Computed values

Task: estimate the rev-vdW-DF2 result for Ti(HF)NF2 adsorbed on N/Ti-terminated TiN(100) (remark: a bond is so stretched that an adsorbate may be little more than its pieces; some starts fell apart, so it may be short-lived).
Answer: minimum adsorbate–surface Ti–N distance 1.96 Å, shortest bond from adsorbate Ti to surface Ti 2.74 Å, minimum adsorbate–surface F–Ti distance 2.15 Å, minimum adsorbate–surface N–Ti distance 1.89 Å, adsorbate F–H bond length 1.00 Å and maximum Ti-F bond length within the adsorbate 2.03 Å